First-principles data

Task: estimate the PBEsol on HSE06 geometries result for P on O's site in bixbyite In2O3 (space group Ia-3) (charge +2, spin 1/2, about C1 symmetry, nucleus: O with 4 In at 2.13 to 2.24 Å, 3.55 Å from the atom with the most spin) (remark: this charge is never the stable one).
Answer: isotropic ¹⁷O hyperfine coupling a -9.04 MHz, axial ¹⁷O hyperfine coupling b (A∥ = a + 2b) -5.45 MHz, quadrupole coupling eQVzz/h of ¹⁷O 1.47 MHz and net spin on the atom (in its Voronoi cell) 0.038 electrons

Task: estimate the PBEsol ΔSCF on r²SCAN geometries result for As-site Te (TeAs) in GaAs (charge +1, atom: As with 4 Ga at 2.43 to 2.46 Å, 4.1 Å from the defect) (remark: such values missed their lab check; one k-point can split like atoms by about 0.3 eV).
Answer: core-level As 3d binding-energy shift (relative to the perfect crystal) 0.26 eV

Task: estimate the ωB97M-V/SMD//B3LYP-D4 result for the aqueous cleavage of the Si-O bond of SiF-O at a corner of the prism Si6O9, on the edge between its two triangles, whose other corners bear H (a cluster model of SiO2) by F⁻ (3 further explicit waters, etchant at 1 mol/L, associative path) (remark: this method missed its lab check).
Answer: Gibbs energy barrier at 25 °C (largest rise from the reactants or any minimum reached first) 50.1 kJ/mol, log10 of the Eyring rate per bond in s⁻¹ (25 °C, 1 mol/L of etchant) 4.0 and log10 of the second-order Eyring rate constant per bond in L mol⁻¹ s⁻¹ (25 °C, dilute limit) 4.3

Task: estimate the DD-r²SCAN + one-dimensional multiphonon theory with HSE06 coupling result for a Li–N defect pair (LiZn–NO) in InGaZnO4 (space group P2/m) (with its cations ordered, on the O site with 2 Ga + 2 Zn neighbours at a mean 2.03 Å, net spin 1 μB at charge +3 and 2 μB at charge +2, in a metastable form at charge +3) (remark: it has rearranged away from the named sites; one charge is never the lowest (negative U); the repulsion is overstated; such values missed their lab check badly, and real capture can be far faster).
Answer: direct multiphonon capture cross-section at 300 K (hole capture at charge +2) 1.9e-24 cm²

Task: estimate the DFT (r2SCAN) result for C on As's site in zinc-blende AlAs (space group F-43m) (charge -1, Td symmetry, local vibrational mode: the highest of 4, 3-fold degenerate).
Answer: isotope shift of the harmonic wavenumber (¹³C in place of ¹²C at the defect's C) -19.9 cm-1

Task: estimate the hybrid DFT (HSE06) result for Mg-site Sr (SrMg) in normal spinel MgAl2O4 (remark: a charge may not be stable).
Answer: zero phonon line (electron capture at charge +1) 6.75 eV, relaxation energy (electron capture at charge +1) 1.30 eV, mean phonon energy (electron capture at charge +1) 82 meV, lower bound on the Huang Rhys factor (electron capture at charge +1) 15.8, classical barrier to nonradiative capture (electron capture at charge +1) 5.73 eV and emission peak if radiative (electron capture at charge +1) 5.46 eV

Q: What does r²SCAN+rVV10 give for an unsupported (001) nanosheet comprising 6 cationic layers of orthorhombic Pca21-Hf0.5Zr0.5O2 (polar axis c, Hf and Zr in alternate planes, 1×2 cell, with 2 × (OH⁻ added on the positive face and H⁺ added on the negative face), doped with 1 Y for Hf and 1 interstitial H per 53 Å² cell, dopants in the outermost cation layer at the polarization's negative face) (remark: this method missed its lab check)?
A: The segregation energy from the film's middle (negative if favorable) is -1.645 eV per Y.

Task: estimate the r²SCAN+rVV10 result for the etch step (*Si)2(*SiI)SiI + MeOH(g) → (*Si)2(*SiI)Si(OCH3) + HI(g) (MeOH replacing I) on Si(100)(2×1) with two I atoms per dimer (one on each Si) (1.18 nm² cell) (remark: includes the strain of a crowded layer).
Answer: zero-point correction to the activation barrier (from the adsorbed state) -0.08 eV, zero-point correction to the transition-state energy (relative to the separated reactants) -0.07 eV, zero-point correction to the adsorption energy before reaction 0.01 eV and zero-point correction to the reaction energy (from the separated reactants to the separated products) -0.10 eV

Task: estimate the ωB97M-V/C-PCM//B3LYP-D4 result for the wet-etch reaction in which HF in water breaks the Si-Si bond of silicon modeled as a SiH(SiH3)2-SiH3 cluster (2 further explicit waters, etchant at 1 mol/L, an alternative to the lowest path found, associative path) (remark: this method missed its lab check).
Answer: Gibbs energy barrier at 25 °C (largest rise from the reactants or any minimum reached first) 152.9 kJ/mol

Task: estimate the DFT (PBEsol) result for the band of the C-C stretch of CH bonded to two C (mixed with the bend of CH bonded to two C; the 2nd highest in wavenumber of 3 such; one mode per cell) at the reacting site after the step O-H* + SiPh(OMe)3 → O-SiPh(OMe)2* + MeOH on OH-terminated α-Al2O3(0001) with 15.3 bridging OH nm⁻² (1.4 nm² cell) (remark: not checked against measurements; the product may have lower forms; rough, from few k-points).
Answer: infrared intensity (per cell, summed over both in-plane directions) 0.7 km/mol

Task: estimate the r²SCAN molecular dynamics result for a primary knock-on gallium atom in GaN (space group P63mc) (wurtzite structure, bonded to 4 N, 192-atom cell at 0 K, kicked about 3° off [000-1], 69° from pointing at a bonded neighbour, on a line that passes 0.2 Å from the N atom 3.2 Å ahead, one trajectory after a recoil of 51.4 eV).
Answer: distance of the struck atom from its site (at 650.73 fs) 0.33 Å

Q: What does harmonic transition-state theory on optB88-vdW//rev-vdW-DF2 give for the formation of Mo(NH2)I4* and H* from Mo(NH3)I4* on the Mo/N-terminated β-Mo2N(001) slab (remark: the same calculation in rev-vdW-DF2 missed its lab check on barriers; close to its periodic image, so may depend on the cell's size; only an estimate, as no saddle converged; a reactant or product has no intact minimum)?
A: The log10 of the backward rate constant in s⁻¹ (300 °C, per site at unit coverages) is -2.4.